First-principles data

1. hexagonal LaHg$_2$ [#191]: MS2 density of states within about 0.2 eV of the Fermi level 0.709 states/eV per atom, mean Fermi velocity 5.480 10⁵ m/s
2. AlB2-type HfB$_2$: MS2 density of states within about 0.2 eV of the Fermi level 0.100 states/eV per atom
3. trigonal Mo$_2$ZrCN$_2$ [#156], on the lattice of Hf2ZrCN2: WC density of states within about 0.2 eV of the Fermi level 0.667 states/eV per atom
4. D022 NbAl$_3$: r²SCAN density of states within about 0.2 eV of the Fermi level 0.114 states/eV per atom
5. trigonal Ni$_2$Ga$_3$ [#164], +2% biaxial strain in the (0001) plane, other dimensions held: r²SCAN density of states within about 0.2 eV of the Fermi level 0.273 states/eV per atom, Drude plasma energy (mean over directions) 5.359 eV, Drude plasma energy (in the basal plane) 5.752 eV, Drude plasma energy (along c) 4.473 eV, resistivity times mean free path, ρλ (mean over directions) 13.86 10⁻¹⁶ Ω m², resistivity times mean free path, ρλ (in the basal plane) 12.15 10⁻¹⁶ Ω m²
6. rock-salt ZrC [#225], +2.25% shear strain between [110] and [001]: revPBE density of states within about 0.2 eV of the Fermi level 0.155 states/eV per atom, mean Fermi velocity 5.441 10⁵ m/s, Drude plasma energy (mean over directions) 3.207 eV, resistivity times mean free path, ρλ (mean over directions) 31.21 10⁻¹⁶ Ω m², energy relative to the unstrained cell 3.199 meV/atom, shear stress 3.438 GPa
7. delta-AuSn [#194]: GGA-PBEsol density of states within about 0.2 eV of the Fermi level 0.326 states/eV per atom, mean Fermi velocity 11.49 10⁵ m/s, Drude plasma energy (mean over directions) 7.385 eV, Drude plasma energy (in the basal plane) 7.612 eV, Drude plasma energy (along c) 6.909 eV, resistivity times mean free path, ρλ (mean over directions) 10.83 10⁻¹⁶ Ω m²
8. Ag: RPBE density of states within about 0.2 eV of the Fermi level 0.261 states/eV per atom, mean Fermi velocity 14.28 10⁵ m/s
9. tetragonal TiAg$_2$Al [#99]: WC density of states within about 0.2 eV of the Fermi level 0.619 states/eV per atom, mean Fermi velocity 3.894 10⁵ m/s
10. AlB2-type YB$_2$, +0.75% biaxial strain in the (10-10) plane: WC density of states within about 0.2 eV of the Fermi level 0.334 states/eV per atom, mean Fermi velocity 5.995 10⁵ m/s, energy relative to the unstrained cell 1.661 meV/atom, mean in-plane stress, positive in tension 3.087 GPa
11. trigonal HfTaC [#156], on the lattice of HfMoC: WC density of states within about 0.2 eV of the Fermi level 0.837 states/eV per atom, mean Fermi velocity 3.317 10⁵ m/s
12. tetragonal NiCu$_2$Ag [#123], on the lattice of NiCu2Zn: LDA (VWN) density of states within about 0.2 eV of the Fermi level 0.492 states/eV per atom, largest spin moment on one atom 0.000 μB